indium and yttrium co-doped AlN, hexagonal BN-like polymorph with planarity enforced, 16.7% and 16.7% of cation sites respectively, 0 GPa, Al32In8Y8N48 quasirandom supercell, single configuration
functional: r²SCAN
remark: the same calculation in HSE06 missed its lab check
computed VBM–CBM gap (counting any defect levels): 2.08 eV

H-covered Ge(111), reaction GeCl2(g) + H* → GeHCl2* (insertion in a surface bond) at a surface Ge atom, 1.25 nm² cell
functional: r2SCAN+rVV10
remark: not checked against measurements
adsorption energy before reaction (negative if bound): -0.52 eV
energy of reaction, from isolated reactants to product: -1.15 eV